Calculated properties

crystal	case	method	remark	result
near-interfacial V_O in model 2 of an amorphous SiO2/InGaZnO4 bilayer, both layers amorphous	1.7 Å into the amorphous SiO2 from interface 1	TASK	one site in one model; includes a wider rearrangement of the stack; the same calculation in HSE06 missed its lab check	+2/0 CTL referenced to the VBM of amorphous InGaZnO4 1.30 eV
N_O-F complex near the a-Al2O3/a-InGaZnO4 interface	6.5 Å into the amorphous InGaZnO4 from interface 1	HISS	one site in one model; a metastable level in HSE06; the same calculation in HSE06 missed its lab check	-1/-2 CTL referenced to the VBM of amorphous InGaZnO4 2.46 eV
interstitial H near the interface of amorphous HfO2 on amorphous InGaZnO4	3.3 Å into the amorphous HfO2 from interface 2, bonded to 1 O at charge +1, bonded to 1 Hf + 1 In at charge -1	TASK	one site in one model; one charge is only metastable; its depth differs with its charge; the same calculation in HSE06 missed its lab check	+1/-1 CTL referenced to the VBM of amorphous InGaZnO4 2.96 eV